First-principles data

When a C atom (in C9H17HfN2; bonded to 3 H and N; one of 4 alike) of the adsorbed product of the step O-H* + HfCp(NMe2)3 → O-Hf(C5H5)(NMe2)2* + HNMe2 on SiO2(101) (α-cristobalite, single SiOH: 4.9 nm⁻²) (coverage 0.61 per nm²) is calculated with PBEsol ΔSCF on r2SCAN+rVV10 geometries (remark: its lab check passed, but had no case like this; the product may have lower forms), the carbon 1s ionisation energy referred to the adsorbate-free surface's vacuum level after calibration against a single measured line is 291.08 eV.